Q: What does ωB97X-D3(BJ) give for the transition state of the gas-phase ligand exchange Nb((CH3)3CN)(N(CH3)2)3 + SiH2Cl2 → Nb((CH3)3CN)(N(CH3)2)2Cl + SiH2ClN(CH3)2 (along the singlet reaction coordinate)?
A: The Si-N distance (forming bond) is 2.63 Å and the MBO of the forming Si–N bond is 0.18.

Task: estimate the B3LYP-D4/C-PCM result for the second intermediate in the aqueous cleavage of the Si-N bond of Si(NH2)3-NHBH2 (a cluster model of SiBN) by HF (3 further explicit waters, etchant at 1 mol/L, associative path; at this point: adduct).
Answer: interatomic distance r(Si-N) for the bond to the departing group 1.844 Å

Q: What does B3LYP-D4/C-PCM give for the first TS of Si-N bond scission by the NH2O⁻ ion in aqueous solution (Si(NHSiH3)2F-NHSiH3 cluster model of silicon nitride) (3 further explicit waters, etchant at 1 mol/L, associative path; at this point: Si-O forms) (remark: the vibrations don't confirm a saddle)?
A: The interatomic distance r(Si-N) for the bond to the departing group is 1.703 Å, the imaginary-mode frequency νi (magnitude) is 23 cm^-1, the Si-O distance (forming bond) is 2.969 Å and the attack angle relative to the bond to the leaving group is 76 degrees.

Q: What does B3LYP-D4/C-PCM give for the first transition state in the aqueous cleavage of the Si-N bond of Si(OH)2-NH in the ring Si(OH)2NH(SiH2NH) (a cluster model of silicon nitride) by HF2⁻ (3 further explicit waters, etchant at 1 mol/L, associative path; at this point: Si-F forms)?
A: The interatomic distance r(Si-N) for the bond to the departing group is 1.833 Å, the imaginary-mode frequency νi (magnitude) is 114 cm^-1, the Si-F distance (forming bond) is 2.493 Å and the attack angle relative to the bond to the leaving group is 82 degrees.